Simulation summary

| Compound | Symmetry | System | Functional | Result | experimental value |
|---|---|---|---|---|---|
| PaRe | Cmcm, #63 | - | r²SCAN | ρ 16.43 g cm⁻³; decomposition energy (negative if stable) 153 meV/atom; cohesive energy per atom 6.96 eV/atom; total density of states (TDOS) at E_F 0.68 per eV per atom | - |
| Hg2SnSe4 | I-4, #82 | - | r2SCAN+rVV10 | ρ 7.05 g cm⁻³; decomposition energy (negative if stable) 12 meV/atom; cohesive energy per atom 2.57 eV/atom | density 7.03 g/cm³ (thiogallate (defect chalcopyrite), directly measured density) |
| Al3BN4 | I-42m, #121 | - | r²SCAN | ρ 3.34 g cm⁻³; decomposition energy (negative if stable) 212 meV/atom; cohesive energy per atom 5.87 eV/atom | - |
| TiSbI3Cl4 | R-3, #148 | - | r2SCAN+D4 | ρ 3.45 g cm⁻³; decomposition energy (negative if stable) 15 meV/atom | - |
| CaPd3Cu2As3 | Cmcm | no spin | r2SCAN+rVV10 | ρ 7.70 g cm⁻³; cohesive energy per atom 4.12 eV/atom; total density of states (TDOS) at E_F 0.351 per eV per atom | - |
| CrTi3O8 | P-4m2, #115 | - | r2SCAN+U | ρ 3.98 g cm⁻³; total density of states (TDOS) at E_F 0.035 per eV per atom | - |
| K2CuPd2O4 | Cm | - | r²SCAN | ρ 5.72 g cm⁻³; decomposition energy (negative if stable) 58 meV/atom; cohesive energy per atom 3.73 eV/atom | - |
| Hf3IrPt2Sn3 | I-4m2, #119 | - | GGA-PBE | ρ 12.53 g cm⁻³; decomposition energy (negative if stable) 0 meV/atom; cohesive energy per atom 6.11 eV/atom; total density of states (TDOS) at E_F 0.73 per eV per atom | - |
| Pb7Hg3S10 | R3m | - | r2SCAN+rVV10 | ρ 7.43 g cm⁻³; decomposition energy (negative if stable) 38 meV/atom; cohesive energy per atom 3.24 eV/atom | - |
| CsCoO2 | C2/c, #15 | - | r2SCAN+U | ρ 4.81 g cm⁻³; decomposition energy (negative if stable) -24 meV/atom | - |
| lithium hydroselenide | P61, #169 | - | GGA-PBE | ρ 2.07 g cm⁻³; decomposition energy (negative if stable) 12 meV/atom; cohesive energy per atom 2.80 eV/atom | - |
| Ti2NbRu | P4/nmm | - | r²SCAN | ρ 7.58 g cm⁻³; decomposition energy (negative if stable) 47 meV/atom; cohesive energy per atom 5.89 eV/atom; total density of states (TDOS) at E_F 1.01 per eV per atom | - |
| GdPS | Pnma, #62 | - | r²SCAN | ρ 6.03 g cm⁻³; decomposition energy (negative if stable) 25 meV/atom; cohesive energy per atom 5.21 eV/atom | - |
| PaSi3 | Pm-3m | - | r²SCAN | ρ 7.58 g cm⁻³; decomposition energy (negative if stable) 50 meV/atom; cohesive energy per atom 5.44 eV/atom; total density of states (TDOS) at E_F 0.59 per eV per atom | - |
| ScOsZn | Cmcm | - | r²SCAN | ρ 10.25 g cm⁻³; decomposition energy (negative if stable) 12 meV/atom; cohesive energy per atom 4.94 eV/atom; total density of states (TDOS) at E_F 0.54 per eV per atom | - |
| UPdSb | P63/mmc, #194 | - | r2SCAN+rVV10 | ρ 11.09 g cm⁻³; decomposition energy (negative if stable) -16 meV/atom; cohesive energy per atom 5.11 eV/atom; total density of states (TDOS) at E_F 0.47 per eV per atom | - |
| EuHgPb | P63mc, #186 | - | r2SCAN+rVV10 | ρ 10.92 g cm⁻³; decomposition energy (negative if stable) -16 meV/atom; cohesive energy per atom 2.68 eV/atom; total density of states (TDOS) at E_F 0.15 per eV per atom | - |
| YTh6Au3 | P63mc | - | r²SCAN | ρ 11.69 g cm⁻³; decomposition energy (negative if stable) 66 meV/atom; cohesive energy per atom 5.40 eV/atom; total density of states (TDOS) at E_F 1.26 per eV per atom | - |
| dichromium pentafluoride | Imma, #74 | - | r2SCAN+U | ρ 3.04 g cm⁻³; decomposition energy (negative if stable) 47 meV/atom | - |
| Sr2CoH5 | P4/nmm | - | GGA-PBE | ρ 3.82 g cm⁻³; decomposition energy (negative if stable) 23 meV/atom; cohesive energy per atom 2.90 eV/atom | - |
| NiFe2F8 | Immm, #71 | - | GGA-PBE | ρ 3.86 g cm⁻³; decomposition energy (negative if stable) 85 meV/atom; cohesive energy per atom 4.15 eV/atom | - |
| La2MnO4 | I4/mmm | - | r2SCAN+U | ρ 6.61 g cm⁻³; decomposition energy (negative if stable) 107 meV/atom; total density of states (TDOS) at E_F 0.11 per eV per atom | - |
| FeCoSi | P3m1, #156 | - | r2SCAN+rVV10 | ρ 7.45 g cm⁻³; decomposition energy (negative if stable) 24 meV/atom; cohesive energy per atom 5.29 eV/atom; total density of states (TDOS) at E_F 0.23 per eV per atom | - |
| Ba3MgTe4 | I-43m, #217 | - | GGA-PBE | ρ 5.31 g cm⁻³; decomposition energy (negative if stable) 109 meV/atom; cohesive energy per atom 3.58 eV/atom | - |